When Fm-3m SrS(100) grown on Pnma MgB4(001) is calculated with r2SCAN+rVV10, the ideal work of separation is 1.00 J/m², the d_min (film–substrate) is 2.27 Å and the interface dipole potential is -1.91 eV.

When P-6m2 InSe(0001) on P212121 BaSiO3(001) is calculated with r2SCAN+rVV10, the ideal work of separation is 0.280 J/m², the d_min (film–substrate) is 3.19 Å and the interface dipole potential is 0.441 eV.

When Fm-3m Au(111) grown on P-3m1 SrZn2As2(0001), lattice match 2 is calculated with r2SCAN+rVV10 (remark: this method failed a lab check: work of separation), the ideal work of separation is 1.28 J/m².

We ran r2SCAN+rVV10 on Pnma PtSi(101) grown on P-4m2 InGaAs2(112) [zincblende (110)] (remark: this method failed a lab check: work of separation) and found that its ideal work of separation is 1.36 J/m².